Within HSE06-D3(BJ)//r2SCAN+rVV10 with a CCSD(T) cluster correction, the reaction O-H* + InMe3 → O-InMe2* + CH4 (first ligand exchange) on OH- and H-passivated Si(100)-2×1 with one of each per dimer, lined up on opposite sides of the dimer row (1.18 nm² cell) (remark: r2SCAN+rVV10 missed its lab check on barriers) is found to have an activation barrier (from the adsorbed state) of 0.80 eV, a transition-state energy (relative to the separated reactants) of -0.17 eV, a reverse barrier (from the adsorbed products) of 1.86 eV and an overall barrier (largest rise from any state to a later one, desorption included) of 0.80 eV.
Within HSE06-D3(BJ)//r2SCAN+rVV10 with a ωB97M-V cluster correction, the etch step (*O)3Si(OCH3) + HF(g) + H2O(g) → (*O)2SiF(OCH3) + *OH + H2O(g) (HF breaking the Si-O back bond, with H2O as the proton's relay) on (101) surface of α-cristobalite SiO₂ with a single-silanol density of 4.9 nm⁻² (1.63 nm² cell) (remark: r2SCAN+rVV10 missed its lab check on barriers) is found to have an activation barrier (from the adsorbed state) of 1.20 eV and a transition-state energy (relative to the separated reactants) of -0.12 eV.